With r2SCAN+rVV10, we obtain for YNi4PSe4 (C2/m) a formation energy per atom of -0.64 eV per atom.

With r2SCAN, we obtain for the magnesium tantalum nitride Mg3Ta2N4 (Pmn2_1) a formation energy per atom of -1.17 eV per atom.

Calculations on the potassium ruthenium oxide K3RuO3 (P4_2/mnm) with r2SCAN yield a formation energy per atom of -1.30 eV per atom.

With r2SCAN, we obtain for Ba3H4 (P63/mcm) a formation energy per atom of -0.50 eV per atom.

With r2SCAN, we obtain for NbMoMnB2 (P4/mbm) a formation energy per atom of -0.58 eV per atom.

Calculations on the magnesium cobalt oxide MgCo2O3 (C2/m) with r2SCAN+U yield a formation energy per atom of -1.76 eV per atom.

With r2SCAN+rVV10, we obtain for the ruthenium tungsten oxide RuWO6 (P2_1/c) a formation energy per atom of -1.53 eV per atom.

With r2SCAN, we obtain for niobia (Pmmn) (no spin) a formation energy per atom of -2.88 eV per atom. When Nb2O5 (phase not stated) is measured, the formation enthalpy is -1905.8 kJ/mol, or -2.8218 eV/atom.